Computed values

MS0 run on Mg3Sc4Rh (P4/mmm, tetragonal), neutral missing scandium atom (12-fold site), 32-atom cell, from the pure elements (remark: doubtful: it includes the strain energy of another functional's geometry) finished: formation energy = 1.38 eV
DFT-LDA run on CaYO4 (010) surface (Cm, monoclinic), 5.6 Å film (remark: doubtful: it includes the strain energy of another functional's geometry) finished: surface energy = 1.25 J/m2
HSE06 hybrid DFT run on KCdBiCl6 (11-20) surface (P312, trigonal), 10.4 Å film finished: computed band gap = 4.54 eV
r2SCAN+D3(BJ)-ATM run on NbSe2Cl2 (P-1), sheet, 2 layers finished: ionization energy = 5.45 eV
r2SCAN+D3(BJ) run on Ga2SeS (R3m, rhombohedral) finished: computed widest gap near the Fermi level = 1.669 eV, computed gap between filled and empty levels = 1.669 eV
SG4 run on Zr4TiZn (P4/mmm), (110) surface, 6.5 Å film finished: work function = 3.82 eV
HSE06 hybrid DFT run on AuCu5Sn6 (P-31m, trigonal) finished: density of states within about 0.4 eV of the Fermi level = 0.278 states/eV per atom
SevenNet-0 (machine-learned potential) run on Ba2Ca2Au4BiSb3 (Cm, monoclinic) finished: bulk modulus = 40 GPa
DFT-LDA run on Sc2Ga2GeO8 (C2/m, monoclinic), neutral scandium self-interstitial, 26-atom cell (remark: doubtful: the moment doesn't fit the electron count, so bands are partly filled on this k-mesh) finished: net spin moment of the cell = 0.893 μB, largest spin moment on one atom = 0.264 μB
HSE06 hybrid DFT run on Zr6Al2P (10-10) surface (P-62m, hexagonal), 13.0 Å film finished: computed band gap = 0.00 eV
HSE06 hybrid DFT run on Ga2S2Te (I41md, tetragonal), sodium replacing gallium, 1 in 16 finished: computed widest gap near the Fermi level = 1.864 eV, computed gap between filled and empty levels = 1.864 eV
GGA-PBEsol run on SrCaHfBiO6 (Cm, monoclinic) finished: formation energy = -2.65 eV/atom